{"compound": "InAu5", "space_group": "P-6m2", "method": "LDA", "volume [Å³ per atom]": 18}
{"compound": "SrPbBr4", "space_group": "P2/m", "method": "r²SCAN+rVV10", "volume [Å³ per atom]": 36}